We ran r²SCAN with spin–orbit coupling on LuSnSbO6 [P312] and found that its spin splitting ΔEVB is 18 meV, its k-linear spin-splitting coefficient of the valence band is 0.22 eV Å and its conduction-electron spin splitting is 0.00 meV. We ran r²SCAN+rVV10 on orthorhombic FrRb4Br5 [Immm, orthorhombic] and found that its nearest-neighbour bond length d(Rb–Br) is 3.39 Å and its nearest-neighbour bond length d(Fr–Br) is 3.49 Å.